DFT results

When Ni2 Ta1 (Fmmm) is calculated with DFT-HSE06, the DOS within ~0.4 eV of EF is 0.298 states/eV per atom.
When a (100)-oriented Au3 In4 Sn2 surface (I-4m2) (4.6 Å thick film) is calculated with DFT-PBEsol, the surface formation energy is 0.7 J/m^2.
We ran DFT-r2SCAN on In1 Pd1 (P2₁3) and found that its calculated electronic band gap is 0.0 eV. Experimentally, In1 Pd1 (B2, Pm-3m) has a band gap of 0 eV (a metal, no gap).
We ran vdW-DF3-opt2 on a (110)-oriented Ca5 Ga1 surface (P4/mmm) (10.6 Å thick film) (remark: doubtful: it includes the strain energy of another functional's geometry) and found that its surface formation energy is 0.6 J/m^2.
When a Ru substitutional on Fe (Ru_{Fe}) in B4 Fe1 Nb1 (P6/mmm) (sublattice concentration 1/4) is calculated with DFT-PBEsol, the substitution energy is 1.0 eV.
When Ba1 Bi1 Hg1 Rb1 (F-43m) is calculated with DFT-PBEsol, the heat of formation is -0.6 eV atom⁻¹.
When an Al substitutional on Si (Al_{Si}) in Au2 Mg1 Sc1 Si2 (Amm2) (sublattice concentration 1/8) is calculated with mBEEF, the DOS within ~0.4 eV of EF is 0.348 states/eV per atom.
We ran PBEsol+SOC on Na2FeSe2 (Ibam) (remark: not the ground state) and found that its highest spin moment of any atom is 3.217 μB and its largest magnitude of the atomic orbital moment μL is 0.089 μB.
We ran r2SCAN+D3(BJ) on a Sc substitutional on Zr (Sc_{Zr}) in Nb3 O6 Zr1 (R-3) (sublattice concentration 1/4) and found that its calculated widest band gap in the vicinity of the Fermi level is 0.907 eV and its calculated energy gap between occupied and unoccupied states is 0.156 eV.
When a (010)-oriented Cd1 Pb2 Se1 Te2 surface (Imm2) (12.4 Å thick film) is calculated with DFT-HSE06, the calculated electronic band gap is 0.7 eV.
When Ca2PdH4 (I4/mmm) is calculated with HSEsol, the calculated widest band gap in the vicinity of the Fermi level is 0.601 eV and the calculated energy gap between occupied and unoccupied states is 0.601 eV.
When a (010)-oriented In2 Sc3 Se6 surface (C2/m) (5.8 Å thick film) is calculated with r2SCAN+SOC (remark: doubtful: it includes the strain energy of another functional's geometry), the surface formation energy is 0.8 J/m^2.
We ran DFT-PBEsol on the (001) surface of Mg2YGa4 (C2/c) (8.6 Å film) and found that its surface formation energy is 1.0 J/m^2.
We ran DFT-r2SCAN on a (10-11)-oriented Cu7 Nb6 surface (R-3m) (4.2 Å thick film) and found that its DOS within ~0.2 eV of EF is 0.703 states/eV per atom.
When Al5 In1 Pt4 (Cm) is calculated with DFT-r2SCAN, the heat of formation is -1.0 eV atom⁻¹.
When an In substitutional on Zn (In_{Zn}) in Al2 Ba1 Mg1 Zn2 (P-3m1) (sublattice concentration 1/8) is calculated with DFT-r2SCAN, the length of lattice vector a is 4.502 Å, the lattice parameter c is 7.962 Å, the average distance from the dopant site to its 3 nearest neighbors is 2.725 Å and the volumetric strain based on volume per atom is 1.969 %.
When Al16 Ir7 Ti6 (Fm-3m) is calculated with DFT-r2SCAN (remark: doubtful), the DOS within ~0.4 eV of EF is 0.497 states/eV per atom.
When a Sb substitutional on W (Sb_{W}) (site 2 of 3) in N4 Ta1 W3 (Pmm2) (sublattice concentration 1/12) is calculated with DFT-r2SCAN, the length of lattice vector a is 2.887 Å, the b-axis lattice constant is 2.934 Å, the lattice parameter c is 10.09 Å, the average distance from the dopant site to its 6 nearest neighbors is 2.409 Å and the volumetric strain based on volume per atom is 3.557 %.
We ran DFT-HSE06 on the (001) surface of Ba7Sb4O (C2/m) (9.7 Å film) and found that its calculated direct band gap is 1.675 eV.
We ran PET-OMat-S+D3(BJ) (machine-learned potential) on a neutral C vacancy in Ga3SiCN3 (Pm) (32-atom cell, from the pure elements) and found that its energy of formation is 3.4 eV.
When Pt3 Se10 Ti2 (C2/m) is calculated with HSE12, the calculated direct band gap is 0.772 eV.
We ran PET-OMAD-S (machine-learned potential) on BeAg2SnSe4 (I-42m) and found that its bulk modulus B is 57 GPa.
When the (010) surface of Ta2WMo2 (Fmm2) (6.8 Å film) is calculated with DFT-r2SCAN, the mean nearest-neighbour (NN) spacing is 2.725 Å, the extent of the slab's atomic coordinates along the surface normal is 4.681 Å and the minimum nearest-neighbour distance is 2.691 Å.
When a (110)-oriented Cr1 Mo1 Ta4 surface (P4/mmm) (6.7 Å thick film) is calculated with DFT-r2SCAN, the surface formation energy is 2.8 J/m^2.
We ran DFT-HSE06 on a Sn substitutional on Sb (Sn_{Sb}) (site 1 of 3) in Ag1 Ba2 Sb4 Zn3 (P-4m2) (doped with 12.5% tin) (remark: doubtful) and found that its DOS within ~0.4 eV of EF is 0.205 states/eV per atom.
We ran DFT (LDA) on Hf substituting for Ga in Ga2Te5 (I4/m) (1 in 8) (remark: doubtful: it includes the strain energy of another functional's geometry) and found that its substitution energy is 0.3 eV.
We ran DFT-HSE06 on a neutral Sr-on-Ca antisite (Sr_{Ca}) in Ca2 O6 Sr1 Te1 (R-3) (40 atoms per supercell, pure elements as reference) (remark: doubtful: it includes the strain energy of another functional's geometry) and found that its energy of formation is 0.1 eV.
When a (001)-oriented Ge1 Ir1 Ti1 surface (Pnma) (11.0 Å thick film) is calculated with DFT-r2SCAN, the mean nearest-neighbour (NN) spacing is 2.520 Å, the extent of the slab's atomic coordinates along the surface normal is 9.861 Å and the minimum nearest-neighbour distance is 2.405 Å.
When Ba substituting for Sr in Sr2CaO3 (P-3m1) (1 in 8) is calculated with DFT-r2SCAN, the substitution energy is 0.8 eV.
When montebrasite (LiHAlPO₅) is calculated with TASK, the calculated widest band gap in the vicinity of the Fermi level is 8.637 eV and the calculated energy gap between occupied and unoccupied states is 8.637 eV.
We ran r2SCAN+rVV10 on a (100)-oriented calcium metagermanate perovskite surface (Pnma) (8.0 Å thick film) and found that its surface formation energy is 1.6 J/m^2.
When Hf substituting for Ti in TiNb4WC4 (P-1) (1 in 4) is calculated with HSEsol, the DOS within ~0.4 eV of EF is 0.319 states/eV per atom.